Simulation summary

Compound; System; Method; Remark; Quadrupole coupling constant C_Q of ¹¹⁵In [MHz]; Quadrupole asymmetry parameter η
low-density a-InGaZnO4 (ρ = 5.24 g/cm³); "In atom (neighbours O at 2.11, 2.13, 2.19, 2.41 and 2.41 Å; H at 1.92 Å; nearest metal Ga at 2.97 Å; 1.92 Å from the defect) at an O vacancy holding two H (charge 0; as two H on metals; the missing O was bonded to 2 In and 2 Zn; nearest metals Zn at 2.1 Å, In at 2.2 Å, Zn at 2.6 Å, In at 3.2 Å and Ga at 3.4 Å)"; LAK on r2SCAN geometries; "such values missed their lab check, which had only other elements; a learned potential made the glass; includes a lasting rearrangement of the glass; the sign means little, as η is near 1"; 210; 0.97